Within r²SCAN+rVV10 shifted to the HSE06 gap, KGdMgSe₃ in Cmcm is found to have a refractive index in the long-wavelength limit of 2.22, an optical permittivity ε_opt of 4.92, a RI at 589 nm of 2.34, a Δn (long-wavelength limit) of 0.112, a 589 nm birefringence of 0.147 and an Abbe's number of 13.
Within r²SCAN+U shifted to the HSE06 gap, MgV3O7 in Pnma is found to have a refractive index in the long-wavelength limit of 1.98, an optical permittivity ε_opt of 3.92, a RI at 589 nm of 2.03, a Δn (long-wavelength limit) of 0.215, a 589 nm birefringence of 0.223 and an Abbe's number of 29.
Within r²SCAN shifted to the HSE06 gap, K₂NaTlF₆ in Fm-3m is found to have a refractive index in the long-wavelength limit of 1.46, an optical permittivity ε_opt of 2.13, a RI at 589 nm of 1.47, an Abbe's number of 59, a threshold energy for direct absorption of 1 per micrometer of 6.43 eV and a theoretical E_onset − Eg of 0.73 eV.
BeInCl₃ in C2/m was studied in r²SCAN+rVV10 shifted to the HSE06 gap, where its refractive index in the long-wavelength limit equals 1.94, its optical permittivity ε_opt equals 3.78, its RI at 589 nm equals 2.00, its Δn (long-wavelength limit) equals 0.028, its 589 nm birefringence equals 0.033 and its Abbe's number equals 22.